Sr2Ga3Sn(0001) surface in P3m1, No. 156
functional: r2SCAN
surface energy: 0.89 J/m²

HfSbTe in C2/m, temperature: 300
functional: HSE06
τ_4ph⁻¹/τ_tot⁻¹ for heat-carrying phonons at T = 300 K (HSE06, Boltzmann equation): 4.4 %
phonon mean free path at which the normalized cumulative κL reaches 0.5 (BTE with HSE06, T = 300 K): 35.9 nm

TaNi4Al3(11-20) surface in R-3m, No. 166, ISPIN = 1
functional: r2SCAN
surface energy: 1.87 J/m²

Sc3SbO7 in Cmcm
functional: HSE06
net spin moment: 0.00 μ_B/atom

ordered Ga0.75Al0.25N in Pm, No. 6
functional: r2SCAN
shear modulus: 118 GPa
tensile modulus: 296 GPa

Rh3Sb in Pm-3m, No. 221
functional: r²SCAN, from the Fermi surface
direction-averaged plasma frequency: 3.58 eV

Tl8S3Cl2 in C2/m, (111) surface
functional: r²SCAN+rVV10
remark: perhaps lowered by a distortion
surface energy: 0.27 J/m²

MgS2O7 in P-1, No. 2
functional: r2SCAN
mean sound velocity (Debye average): 3.22 km/s
maximum speed of sound in any direction: 6.85 km/s
minimum sound velocity over all directions: 2.02 km/s
acoustic impedance Z (polycrystal): 12.8 MRayl
Cahill's glass limit of the phonon thermal conductivity at 300 K: 0.97 W/(m K)

Ga2SbP in I-42d, temperature: 300, mass of: P, mass: 70.0
functional: Boltzmann equation in the hybrid HSE06, with P's mass set to 70
average κL at 300 K (HSE06 BTE, one element's mass modified): 22.80 W/(m K)
lattice thermal conductivity along the most conductive direction at 300 K from the Boltzmann transport equation (HSE06, atomic mass of one element changed): 23.44 W/(m K)
phonon thermal conductivity κph in the lowest-κ direction at 300 K, from the Boltzmann equation with the HSE06 hybrid functional and a modified mass for one element: 21.54 W/(m K)
κL,max/κL,min at 300 K (HSE06 phonon BTE, mass of one element altered): 1.09
HSE06-BTE mean phonon thermal conductivity κph at 300 K with no isotope disorder and the mass of one element substituted: 23.26 W/(m K)
average fractional linewidth Γ/ω at T = 300 K from the HSE06 phonon BTE with a fictitious mass for one atomic species: 0.40 %

AlHf4N3 in P63/mmc, No. 194
functional: r2SCAN
B0: 205 GPa

Bi2Te2S in Pnma, No. 62
functional: r²SCAN+rVV10
formation energy: -0.28 eV/atom

ordered MgSe0.75S0.25 in R3m, No. 160
functional: Boltzmann equation in r²SCAN+rVV10
off-diagonal fraction κOD/κL at 300 K (BTE, r2SCAN): 1.03 %
max/min LTC anisotropy at 300 K (DFT-r2SCAN + BTE): 1.49
minimum over directions of the lattice thermal conductivity κl at 300 K from r2SCAN Boltzmann transport: 12.17 W/(m K)
r2SCAN Boltzmann-equation mean phonon linewidth relative to frequency at 300 K: 0.73 %
mean phonon thermal conductivity κph at 300 K calculated using r2SCAN with van der Waals corrections: 16.2 W/(m K)

Dy2Co5B4 in Fmmm, (010) surface
functional: r2SCAN
electron work function: 3.12 eV

NiAs-type MgSe in P63/mmc, No. 194
functional: r²SCAN+rVV10
net spin moment: 0.00 μ_B/atom

VCu in P4/nmm, No. 129
functional: r2SCAN
shear modulus: 70 GPa
tensile modulus: 185 GPa

Y3GaN2 in P63/mmc, No. 194
functional: r2SCAN
shear modulus: 75 GPa
tensile modulus: 183 GPa

Al2Se3 in Cc, No. 9
functional: r2SCAN
B0: 33 GPa

Sc2O2Se in P-3m1, No. 164, temperature: 300
functional: r2SCAN
lattice contribution to the thermal conductivity at 300 K, maximized over direction (Boltzmann equation, r2SCAN functional): 12.99 W/(m K)
r2SCAN-BTE orientationally averaged lattice thermal conductivity at 300 K in the isotopically pure limit: 12.74 W/(m K)
Γ_4ph/Γ_total of heat-carrying phonons at 300 K (r2SCAN, BTE): 4.6 %
r2SCAN BTE mean free path Λ50 at 50% thermal conductivity accumulation at 300 K: 29.9 nm
BTE-calculated LTC along the a axis at 300 K using r2SCAN: 12.99 W/(m K)
lattice contribution to the thermal conductivity along b at 300 K (Boltzmann transport, r2SCAN meta-GGA): 12.99 W/(m K)

Fe5Co4Ge in C2/m, No. 12
functional: r2SCAN
ρ: 8.45 g cm⁻³
formation energy ΔEcp relative to the most competing phases: 13 meV per atom
E_coh: 4.79 eV/atom
density of states at the Fermi energy: 0.30 per eV per atom

CdCN2 in R-3m, No. 166
functional: r2SCAN
lattice contribution to the thermal conductivity at 300 K, maximized over direction (Boltzmann equation, r2SCAN functional): 8.66 W/(m K)

Hg3Tl3S in P21/m, No. 11
functional: r2SCAN
net spin moment: 0.00 μ_B/atom

Na3Lu(PO4)2 in C2/m, No. 12
functional: r²SCAN0
volume per atom: 12.1 Å³/atom

SrCaSi in Pnma, No. 62
functional: Boltzmann equation in r²SCAN
off-diagonal fraction κOD/κL at 300 K (BTE, r2SCAN): 6.00 %
max/min LTC anisotropy at 300 K (DFT-r2SCAN + BTE): 1.10
minimum over directions of the lattice thermal conductivity κl at 300 K from r2SCAN Boltzmann transport: 2.33 W/(m K)
r2SCAN Boltzmann-equation mean phonon linewidth relative to frequency at 300 K: 1.70 %
κl,avg (300 K, phonon BTE, r2SCAN): 2.46 W/(m K)

LaZn2PN4 in I-42m, (103) surface
functional: r²SCAN+rVV10
surface energy: 1.95 J/m²

LiAg2In4 in P4/mmm, No. 123
functional: r2SCAN
formation energy: -0.15 eV/atom

RbScS2 in P63/mmc
functional: r2SCAN
shear modulus: 32 GPa
tensile modulus: 80 GPa

Rh3InPbS2 in R-3m
functional: r²SCAN+rVV10
formation energy: -0.57 eV/atom

RbAu3In4 in P4/mmm, (113) surface
functional: r2SCAN
surface energy: 0.48 J/m²

AgCu2PS4 in I-42m, No. 121
functional: r2SCAN
ρ: 4.44 g cm⁻³
formation energy ΔEcp relative to the most competing phases: 0 meV per atom
E_coh: 3.57 eV/atom

Cu2AlSe3 in Cc
functional: r2SCAN
shear modulus: 24 GPa
tensile modulus: 64 GPa

Cu2CdSnTe3Se in Cm
functional: Boltzmann equation in r²SCAN+rVV10
off-diagonal fraction κOD/κL at 300 K (BTE, r2SCAN): 2.12 %
max/min LTC anisotropy at 300 K (DFT-r2SCAN + BTE): 1.22
minimum over directions of the lattice thermal conductivity κl at 300 K from r2SCAN Boltzmann transport: 3.71 W/(m K)
r2SCAN Boltzmann-equation mean phonon linewidth relative to frequency at 300 K: 2.35 %
mean phonon thermal conductivity κph at 300 K calculated using r2SCAN with van der Waals corrections: 4.22 W/(m K)

BiCd2O2(AsO4) in Cmc21
functional: r2SCAN
net spin moment: 0.00 μ_B/atom